We ran r2SCAN on a neutral Ni-on-P antisite defect (10-fold site) in Ni12P5 (space group P-1, #2) (simulation box of 34 atoms) and found that its avg. 1NN radial relaxation around the defect (+ outward, − inward) is 0.060 Å and its maximum host-atom displacement is 0.452 Å.
When the (100) surface of VPd (space group P4/nmm) (18.3 Å film) is calculated with PBEsol, the workfunction is 4.31 eV.
When a (001)-oriented surface of RhSbS (space group P213, #198) (12.0 Å slab) is calculated with LDA, the conduction band minimum below the vacuum level is 4.85 eV.
We ran r2SCAN on a neutral Mo-on-W antisite defect (next to 2 Mo and 6 W) in W8Mo (space group I4/mmm, #139) (simulation box of 27 atoms) and found that its N(E) within ~0.4 eV of EF is 0.481 states/eV per atom.
When a Ga dopant on a Sn site (site 2 of 3) in La2PdCu3Sn4 (space group C222, #21) (1 out of 12) is calculated with HSE06, the N(E) within ~0.4 eV of EF is 0.361 states/eV per atom.
We ran PBEsol on a Cl dopant on a B site (site 2 of 2) in rhombohedral MoB2 (1 out of 16) and found that its N(E) within ~0.4 eV of EF is 0.302 states/eV per atom.
We ran PBEsol on HfZrAsP (space group P-3m1, #164) and found that its elastic modulus C33 is 246.5 GPa, its elastic modulus C44 is 134.4 GPa, its ν (Hill average) is 0.259, its longitudinal wave speed cL in a polycrystal is 5.479 km/s, its polycrystalline shear wave velocity is 3.125 km/s and its Debye temperature from elastic constants is 390.5 K.
When Ca2AuZn3 (space group Cm, #8) is calculated with PBEsol, the N(E) within ~0.4 eV of EF is 0.541 states/eV per atom.
When a (100)-oriented surface of NdNi2Ge2 (space group I4/mmm, #139) (4.1 Å slab) is calculated with PBEsol, the average nearest-neighbour interatomic distance is 2.376 Å, the film thickness (nucleus to nucleus) is 2.566 Å and the minimum atomic pair distance r_min is 2.304 Å.
We ran PBEsol on W5Ta2Mo2 (space group Immm, #71) and found that its N(E) within ~0.4 eV of EF is 0.403 states/eV per atom and its mixing energy relative to W5Mo4 and W5Ta4 in the I4/mmm structure is -69.66 meV per atom.
When GaSI (space group Pmn21) is calculated with HSE06+D3(BJ), the computed band-gap energy is 2.02 eV.
We ran r²SCAN+D3(BJ) on a neutral Li vacancy in Li2HOCl (space group P4mm) (40-atom cell) and found that its avg. 1NN radial relaxation around the defect (+ outward, − inward) is 0.040 Å.
We ran SOGGA on Ba6Zn3InGe4 (space group C2) and found that its N(E) within ~0.4 eV of EF is 0.645 states/eV per atom.
When a Si dopant on a B site (site 2 of 2) in Ca4LuB3O10 (space group Cm, #8) (1 out of 6) is calculated with r²SCAN+D3(BJ)-ATM, the total magnetization of the cell is 1 μB and the largest on-site spin moment is 0.118 μB.
When a (100)-oriented surface of La2AgCu (space group Pmn21, #31) (7.0 Å slab) is calculated with PBEsol, the surface formation energy is 1.00 J m⁻².
We ran PET-OMat-S (machine-learned potential) on MnFeZnAl (space group Pmmm, #47) and found that its B0 is 121 GPa.